Simulation summary

InAlO3 (C2/m) | LAK (remark: doubtful: it includes the strain energy of another functional's geometry) | E_f: -2.66 eV/atom